Computed values

CuAl2 (I4/mcm), randomly placed Pt atoms on Cu sites, 11.9 per 100 lattice sites, or 36% of the Cu sites; GGA-PBEsol; minimum Pt–Pt nearest-neighbor distance 2.57 Å; smallest separation between any platinum atom and its nearest copper neighbour 2.38 Å; smallest separation between any platinum atom and its nearest aluminum neighbour 2.53 Å; minimum Cu–Cu nearest-neighbor distance 2.29 Å; smallest separation between any copper atom and its nearest aluminum neighbour 2.50 Å; minimum Al–Al nearest-neighbor distance 2.68 Å